Calculated properties

When Ti2N2S [Cmc21] is calculated with PBE, the theoretical density is 2.792 g/cm^3, the avg. NN distance rNN is 1.985 angstrom, the cell parameter a is 11.48 angstrom, the length of lattice vector b is 5.996 angstrom, the cell length c is 5.386 angstrom and the average distance between S and its 2 nearest neighbours is 2.293 angstrom. When CsTlSnCl6 (cesium thallium tin chloride) [F-43m] is calculated with PBEsol, the theoretical density is 4.311 g/cm^3, the avg. NN distance rNN is 2.696 angstrom, the cell parameter a is 10.10 angstrom, the average distance between Tl and its 12 nearest neighbours is 3.572 angstrom and the average distance between Cs and its 12 nearest neighbours is 3.572 angstrom. We ran PBE on Ir2RhCo9 [P-62m] and found that its theoretical density is 11.70 g/cm^3, its avg. NN distance rNN is 2.501 angstrom, its cell parameter a is 4.515 angstrom, its cell length c is 8.183 angstrom, its average distance between Ir and its 12 nearest neighbours is 2.610 angstrom and its average distance between Rh and its 12 nearest neighbours is 2.611 angstrom. We ran PBEsol on In8Ga2PNAs8 [C2] and found that its theoretical density is 5.609 g/cm^3, its avg. NN distance rNN is 2.470 angstrom, its cell parameter a is 5.870 angstrom, its length of lattice vector b is 29.25 angstrom, its cell length c is 5.871 angstrom and its conventional unit cell angle β is 90.31 degrees. When SnHf2SiO8 [Pm] is calculated with PBEsol, the theoretical density is 7.829 g/cm^3, the avg. NN distance rNN is 1.946 angstrom, the cell parameter a is 4.630 angstrom, the length of lattice vector b is 3.101 angstrom, the cell length c is 9.334 angstrom and the conventional unit cell angle β is 91.13 degrees. When Al2InGaTe2Se2 [C2] is calculated with PBEsol, the theoretical density is 5.246 g/cm^3, the avg. NN distance rNN is 2.650 angstrom, the cell parameter a is 10.14 angstrom, the length of lattice vector b is 8.115 angstrom, the cell length c is 6.316 angstrom and the conventional unit cell angle β is 127.5 degrees. When ZnCdO2 (zinc cadmium oxide) [P-4m2] is calculated with PBEsol, the theoretical density is 6.268 g/cm^3, the avg. NN distance rNN is 2.036 angstrom, the average distance between Zn and its 4 nearest neighbours is 1.985 angstrom and the average distance between Cd and its 4 nearest neighbours is 2.189 angstrom. We ran PBE on Mg2CdZn2CuO6 [Cm] and found that its theoretical density is 4.825 g/cm^3, its avg. NN distance rNN is 2.003 angstrom, its cell parameter a is 12.20 angstrom, its length of lattice vector b is 3.354 angstrom, its cell length c is 7.870 angstrom and its conventional unit cell angle β is 105.2 degrees. When Sc3Al2InN6 [Cm] is calculated with r2SCAN, the theoretical density is 5.022 g/cm^3, the avg. NN distance rNN is 2.140 angstrom, the cell parameter a is 16.18 angstrom, the length of lattice vector b is 3.109 angstrom, the cell length c is 5.395 angstrom and the conventional unit cell angle β is 109.1 degrees. When Sn2Si2SSe7 [P1] is calculated with r2SCAN, the theoretical density is 4.182 g/cm^3, the avg. NN distance rNN is 2.291 angstrom, the cell parameter a is 6.033 angstrom, the length of lattice vector b is 6.410 angstrom, the cell length c is 10.66 angstrom and the average distance between Sn and its 4 nearest neighbours is 2.545 angstrom. We ran PBEsol on InGaPAs [Cm] and found that its theoretical density is 5.019 g/cm^3, its avg. NN distance rNN is 2.435 angstrom, its cell parameter a is 13.56 angstrom, its length of lattice vector b is 4.079 angstrom, its cell length c is 7.056 angstrom and its conventional unit cell angle β is 100.0 degrees. When Si4Ge2CSn [Pm] is calculated with PBEsol, the theoretical density is 4.175 g/cm^3, the avg. NN distance rNN is 2.183 angstrom, the cell parameter a is 6.179 angstrom, the length of lattice vector b is 3.741 angstrom, the cell length c is 6.682 angstrom and the conventional unit cell angle β is 90.01 degrees.